Computed values

Q: What does scalar-relativistic LDA give for a two-atom system of uncharged Te and Re in free space (lowest electronic state found, spin-unrestricted) (remark: unlike r2SCAN's)?
A: The net number of unpaired spins (0.5 Å apart) is 3, the net number of unpaired spins (2 Å apart) is 3 and the net number of unpaired spins (2.2 Å apart) is 3.

Task: estimate the scalar-relativistic LDA result for a two-atom system of uncharged Ti and Os in free space (lowest electronic state found, spin-unrestricted) (remark: unlike r2SCAN's).
Answer: net number of unpaired spins (0.3 Å apart) 2 and net number of unpaired spins (0.35 Å apart) 2

Task: estimate the scalar-relativistic r2SCAN result for an isolated pair of neutral Ne and Br atoms (lowest electronic state found, spin-unrestricted).
Answer: net number of unpaired spins (0.15 Å apart) 3, net number of unpaired spins (0.2 Å apart) 3, net number of unpaired spins (0.25 Å apart) 1, net number of unpaired spins (0.3 Å apart) 1, net number of unpaired spins (0.35 Å apart) 1 and net number of unpaired spins (0.4 Å apart) 1

Task: estimate the scalar-relativistic r2SCAN result for a two-atom system of uncharged Ar and In in free space (lowest electronic state found, spin-unrestricted).
Answer: net number of unpaired spins (0.25 Å apart) 1, net number of unpaired spins (0.3 Å apart) 1, net number of unpaired spins (0.35 Å apart) 1, net number of unpaired spins (0.4 Å apart) 1, net number of unpaired spins (0.45 Å apart) 3 and net number of unpaired spins (0.5 Å apart) 3

Task: estimate the scalar-relativistic r2SCAN result for a two-atom system of uncharged Ge and Bi in free space (lowest electronic state found, spin-unrestricted).
Answer: net number of unpaired spins (0.35 Å apart) 1, net number of unpaired spins (0.4 Å apart) 3, net number of unpaired spins (0.45 Å apart) 3, net number of unpaired spins (0.5 Å apart) 3, net number of unpaired spins (0.6 Å apart) 3 and net number of unpaired spins (0.7 Å apart) 1

Q: What does scalar-relativistic MP2 give for an isolated pair of neutral Lu and Tl atoms (lowest electronic state found, spin-unrestricted) (remark: unlike r2SCAN's)?
A: The net number of unpaired spins (0.9 Å apart) is 0.00, the net number of unpaired spins (1.4 Å apart) is 2 and the net number of unpaired spins (1.5 Å apart) is 2.

Task: estimate the scalar-relativistic CCSD(T) result for a two-atom system of uncharged Pd and Sb in free space (lowest electronic state found, spin-unrestricted) (remark: unlike r2SCAN's).
Answer: net number of unpaired spins (1.2 Å apart) 1 and net number of unpaired spins (1.6 Å apart) 1

Q: What does scalar-relativistic r2SCAN give for an isolated pair of neutral Rb atoms (lowest electronic state found, spin-unrestricted)?
A: The net number of unpaired spins (3.5 Å apart) is 0.00.